B2GP-PLYP-D3(BJ)//ωB97X-D3(BJ) run on gaseous Ni(NMe2), name: (dimethylamido)nickel (remark: not checked against measurements; spin-contaminated; an electronic state is unsure; a ground state's spin is unsure) finished: AEA = 0.97 eV
B3LYP-D4/C-PCM with no outer waters run on aqueous C3H8NO2⁺ ion, singlet, protonated at amine N and carboxyl O; ligand, in any protonation state: L-alaninate finished: harmonic wavenumber of the highest-frequency mode = 3688 1/cm
harmonic transition-state theory on RPBE//rev-vdW-DF2 run on surface reaction NH* + O* → OH* + N* on the Al-terminated RuAl(100) surface finished: log10 of the reverse rate constant in s⁻¹ at 300 °C, per site at unit coverages = 7.8
rev-vdW-DF2 run on the reaction Ir(EtCp)(CO)* → Ir(EtCp)* + CO* on Ir(111) finished: breaking Ir-C bond distance at the TS = 2.48 angstrom, rigid-slab imaginary frequency at the first-order saddle point, given as a positive number = 98 1/cm, net charge on the adsorbate at the saddle point (Bader partitioning) = 0.22 e, ZPVE correction to the forward barrier height = -0.01 eV
DFT-HSE06 run on (Mg, Ta)-codoped w-AlN with Mg on 25% and Ta on 12.5% of cation sites, zero pressure, one Al30Mg12Ta6N48 SQS (remark: the same calculation in r2SCAN+rVV10 missed its lab check) finished: electromechanical coupling coefficient k_t² = 15.4 %
transition-state theory on r2SCAN+rVV10 run on bare Mo(110), Mo(CO)6 adsorbed on a full inhibitor layer of butanoic acid (bound by nPrCOOH → C4H7O* + O* + ½ H2; 3.9 per nm²), less one molecule per cell,, 1.54 nm² cell, gas at 10 Pa (remark: not checked against measurements; it binds more strongly between the inhibitors; rates may be too high at low temperature; with estimated vibrations) finished: log10(θ) at adsorption-desorption equilibrium for the intact molecule, 250 °C, reactions ignored = -6.5
r2SCAN+rVV10 run on Cu2O(100) with 5.6 bridging OH per nm² (a model of copper's native oxide), reaction Hf(NO3)4 → Hf(NO3)3* + NO3*, 1.43 nm² cell finished: dTS(Hf–O) of the bond formed in the reaction = 1.99 angstrom, dTS(O–Cu) of the bond formed in the reaction = 2.04 angstrom, shorter of the two scissile hafnium–oxygen bond distances at the transition state = 3.14 angstrom, longer of the two scissile Hf–O bond lengths in the TS geometry = 3.34 angstrom, lower limit of the transition-state imaginary frequency = 58 1/cm
ωB97M(2)//PBE0-D3(BJ) run on gas-phase reaction BMe2(OiPr) → BMe2(OH) + propene (remark: not checked against measurements) finished: enthalpy change of the reaction at 298 K = 64.8 kJ mol⁻¹
r2SCAN+rVV10 run on clean Si(001)-2×1, strained by −3.0% in its plane, reaction As (adatom) + Si (top layer) → As (top layer) + Si (adatom) (incorporation of an adatom), 2.22 nm² cell finished: mean length of the bonds between the arsenic adatom and neighbouring substrate atoms = 2.39 angstrom, mean bond length ⟨d(As–host)⟩ for As in the first surface layer = 2.40 angstrom
ωB97X-D3(BJ) run on transition state of the gas-phase reaction HN(CH3)2 + Si(NH2)(OSiH3)3 → NH3 + Si(OSiH3)3(N(CH3)2), singlet path; second reactant: a molecular model of an amino group on oxide; surface modeled: silicon oxynitride finished: d(Si–N) of the forming bond = 1.87 angstrom, Mayer bond order of the developing silicon–nitrogen bond = 0.81
ωB97M-V/SMD//B3LYP-D4 with 12 explicit outer waters and a learned potential's vibrations run on aqueous conversion of [Al(C6H8N3O2)(H2O)3]²⁺ (octahedral, singlet, ligand bound by 1 amine N, 1 carboxyl O and 1 ring N, protonated at ring N) to [Al(C6H10N3O2)(OH)2(H2O)3]²⁺ (octahedral, singlet, ligand bound by 1 carboxyl O, protonated at amine N and ring N ×2), balanced by liquid water; ligand, in any protonation state: L-histidinate (remark: not checked against measurements; unsure by about 10 kJ/mol) finished: standard free energy change ΔG° at 25 °C = 30.0 kJ mol⁻¹
rev-vdW-DF2 run on OH/Ti(0001), clean surface, molecular adsorption, coverage 0.84 nm⁻² (remark: the program warned about an electronic state; at best metastable, as a reacted form is lower in r2SCAN+rVV10) finished: shortest O-Ti bond length between adsorbate and surface = 2.10 angstrom
LAK on r2SCAN geometries run on amorphous oxide with a metal composition of In:Ga:Zn = 1:4:1, Ga atom (bonded to 6 O; 2.56 Å from the defect) at an O vacancy holding two H (charge +2; as one H on metal and a hydroxyl; the missing O was bonded to 3 Ga; nearest metals Ga at 1.8 Å, Ga at 2.4 Å, Ga at 2.8 Å, Ga at 2.9 Å and Ga at 3.1 Å) (remark: such values missed their lab check; a learned potential made the glass) finished: ⁷¹Ga NMR quadrupolar coupling parameter C_Q = -11.9 MHz
rev-vdW-DF2 run on an adlayer of atomic C on Rh(111), 1.01 nm² cell finished: work function at an adsorbate density of 11.9 nm⁻² = 6.09 eV, average Bader charge per adsorbate at a coverage of 11.9 nm⁻² = -0.26 e
DD-RSH-CAM run on monoclinic ZrO2 (P21/c), In on Zr's site (remark: this charge state isn't settled) finished: r_min(In–O), charge state q = -1 = 2.11 angstrom, magnitude of the In displacement from its lattice site for defect charge -1 = 0.05 angstrom
PBE0-D3(BJ)/SMD//B3LYP-D4 with no outer waters run on aqueous conversion of [TaO(C6H4NO2)(OH)2(H2O)] (distorted octahedral, singlet, ligand bound by 1 carboxyl O and 1 ring N) to [Ta(C6H4NO2)(OH)4] (octahedral, singlet, ligand bound by 1 carboxyl O and 1 ring N), balanced by liquid water; ligand, in any protonation state: picolinate (remark: not checked against measurements) finished: standard free energy change ΔG° at 25 °C = -8.7 kJ mol⁻¹
B2GP-PLYP-D3(BJ)//ωB97X-D3(BJ) run on gas-phase reaction e + W(CO)2(NH3) → NH3⁺ + W(CO)2 + 2e (remark: not checked against measurements) finished: minimum energy thermochemically required for the reaction at 0 K = 11.60 eV
r2SCAN+rVV10 run on single Pt atom on freestanding pristine monolayer 1H-MoS2, in its adsorbed configuration (remark: this method missed its lab check) finished: out-of-plane distance from the center plane of the sheet = 2.70 angstrom
LDA on r2SCAN geometries run on Ru (#194), I2-type BSF on (0001) (remark: not checked against measurements) finished: fault energy per unit area = 672 mJ/m²
DFT-r2SCAN run on N impurity in the Σ27 (115)/[1-10] symmetrical tilt grain boundary of fcc Cu, 1.00 nm² per solute atom (remark: not checked against measurements) finished: free-surface segregation energy, ΔE_seg^FS, relative to interstitial solute in bulk Cu, for the lowest-energy site on either fracture surface (negative = segregation favored) = -1.60 eV
PBE0-D3(BJ) on r2SCAN+rVV10 geometries run on porous organosilicate glass (SiCOH) with a CH3:Si ratio of 2:3 (Si27C18O45H54 model), reaction Si-O + HCl → Si-Cl + H-O of one molecule with one Si-O bond, site-averaged over 3 representative bonds (remark: barely checked against measurements; the glass is a bond-switching model; probably about 0.2 eV too low, to judge by coupled cluster on molecules) finished: reaction barrier measured from the free molecule and the empty glass = 1.24 eV, ETS − E(lowest state of the molecule beside the bond) = 1.63 eV
transition-state theory on r2SCAN+rVV10 run on methylated amorphous SiO2 (a model of SiOCH), with 2.8 Si-CH3 and 1.4 OH per nm², reaction O-H* + SiH4 → O-SiH3* + H2, 1.45 nm² cell, gas at 10 Pa (remark: not checked against measurements; one patch of a glass that a learned potential made; the slab may have a lower form) finished: log₁₀ of the Arrhenius prefactor for desorption of the gaseous reaction product, in s⁻¹, at 250 °C = 11.9, log10[k_des(product) (s⁻¹)] at 250 °C = 12.4
r2SCAN+rVV10 run on clean AlN(10-10) surface, C atom (bonded to 2 C and O, and to N of the surface) of intact adsorbed acetylacetone (enol), coverage 1.08 × 10¹⁴ cm⁻² (remark: at best metastable, as a reacted form is lower) finished: shortest C–C bond length = 1.50 angstrom, C-C bond length (max) = 1.53 angstrom, C-O bond distance = 1.57 angstrom, adsorbate–surface C–N bond length = 1.46 angstrom, perpendicular height above the outermost heavy atom of the adsorbate-free substrate = 1.5 angstrom
r2SCAN+rVV10 run on phenol adsorbed on bare Si(100), with buckled dimers (p(2×2)), coverage 0.85 per nm², intact finished: shortest C-Si bond length between adsorbate and surface = 1.95 angstrom, largest Δd(C-C) on adsorption = 0.111 angstrom